Computed values

| crystal | case | theory | remark | solute segregation energy from its most stable site in bulk Ir to the most favourable segregation site (negative for exothermic segregation) [eV] |
|---|---|---|---|---|
| Si at the Σ3(111)[1-10] coherent twin boundary in fcc Ir | GB solute coverage = 1.3 atoms nm⁻² | r2SCAN | this method missed its lab check | -0.13 |